{"formula": "W2S3Te", "sg": "P3m1", "case": "neutral W-on-Te antisite, 24-atom cell, from the pure elements", "xc": "rev-vdW-DF2", "E_form [eV]": 4.18}
{"formula": "orthorhombic TiTa", "sg": "Cmmm", "case": "(010)-oriented surface, thickness t = 13.9 Å", "xc": "PBE", "surface formation energy [J m-2]": 2.05}
{"formula": "BiSb3", "sg": "R3m", "xc": "PET-OMAD-S (machine-learned potential)", "average volume per atom [Å^3/atom]": 31.0}
{"formula": "rhombohedral CdInAlO4", "sg": "R3m", "case": "(11-20)-oriented surface, thickness t = 8.4 Å", "xc": "PBE", "surface formation energy [J m-2]": 0.76}